Calculated properties

Rh(Me-amd)(CO)2/O2/NH3 thermal ALD process for Rh on Rh(111), doses: 10 Pa for 2 s then 100 Pa for 10 s then 100 Pa for 10 s, with 5 s purges, Me-amd: N,N'-dimethylacetamidinate | a mean-field microkinetic model on RPBE//rev-vdW-DF2 (worse than guessing on published processes) (remark: this model missed its lab check; the model has no sink for the precursor's carbon, so any that stays limits growth; unlimited, CVD-like growth from an endless supply of gas, with solid C favoured; not yet steady) | net per-cycle Rh growth at 100 °C 0.59 atoms/nm²